r2SCAN meta-GGA predicts that NaAlS2 in C2/c has a lowest optical-branch frequency at the BZ center (negative for an imaginary mode) of 91.57 cm^-1. N12 gives CaYC4 in Cmmm a lowest optical-branch frequency at the BZ center (negative for an imaginary mode) of -145.5 cm^-1. DD-RSH-CAM predicts that Mg3ZnO4 in P4/mmm has a calculated minimum direct band gap of 6.973 eV. DFT (PBEsol) gives Mg4ZnO5 in Immm (at 2 GPa) a cell volume per atom of 9 Å³ per atom.